{"compound": "Ga3AlSe4", "space_group": "No. 156", "system": "start: r²SCAN", "method": "derived from G0W0 from r²SCAN", "calculated absolute difference between the G0W0 band gap and 2.3 eV [eV]": 0.11}